HSE06 hybrid DFT run on V_O in amorphous Ga-Zn-O (Ga:Zn = 5:1 at. ratio) (remark: a learned potential made the glass; not checked against measurements) finished: standard deviation over samples of the long-range migration barrier from the deepest site (charge +2) = 0.22 eV